Calculated properties

We ran r2SCAN on orthorhombic Ni₆Pt₂Co₃Fe (Immm) and found that its E_form is -0.09 eV per atom.
When monoclinic Ni₆Fe₅Cr (C2/m) is calculated with PBEsol (remark: doubtful), the E_form is -0.03 eV per atom.
When FeNb2S6 (Cm) is calculated with vdW-DF-cx, the E_form is -1.11 eV per atom.
We ran rVV10 on a 2D sheet of monoclinic Bi₂NiF₈ (C2/m) (thickness 1 layer) (remark: not the ground state) and found that its E_form is -2.21 eV per atom.
When monoclinic In₂Al₃As₂Sb₃ (Cm) is calculated with PET-MAD-S 1.6+D3(BJ) (machine-learned potential), the E_form is -0.31 eV per atom.
When K7RbPd4S4Se4 (P1) is calculated with mBEEF (remark: doubtful: it includes the strain energy of another functional's geometry), the E_form is -1.05 eV per atom.
When triclinic SnZn₂SiAs₄ (P1) is calculated with HSE06 (remark: doubtful: it includes the strain energy of another functional's geometry), the E_form is -0.23 eV per atom.
When tetragonal MoLa₂O₆ (I4₁/acd) is calculated with vdW-DF2 (remark: doubtful: it includes the strain energy of another functional's geometry), the E_form is -3.34 eV per atom.
We ran rev-vdW-DF2 on AsSb2P3 (Cm) and found that its E_form is 0.10 eV per atom.
We ran PBEsol on orthorhombic ordered Ta₀.₅Nb₁.₅Ru (Amm2) and found that its E_form is -0.20 eV per atom.
When monoclinic La₄Te₂SeS (P2/m) is calculated with PET-OMAD-S (machine-learned potential), the E_form is -1.71 eV per atom.
When tetragonal Cu₅Ta (P4/mmm) is calculated with r²SCAN+SOC (remark: doubtful: it includes the strain energy of another functional's geometry), the E_form is 0.07 eV per atom.